DFT results

- YRu in #221, -2.25% axial strain in the [111] direction: SevenNet-l3i5 (machine-learned potential) strain energy 1.451 meV per atom, uniaxial normal stress (compression negative) -1.041 GPa